Simulation summary

barium gold phosphide BaAuP [No. 119] / PBEsol / elastic constant C33: 134.6 GPa / elastic constant C44: 26.55 GPa / Poisson's ratio (Hill average): 0.298 / longitudinal speed of sound in a polycrystal: 3.647 km/s / transverse speed of sound in a polycrystal: 1.955 km/s / elastic Debye temperature: 223.0 K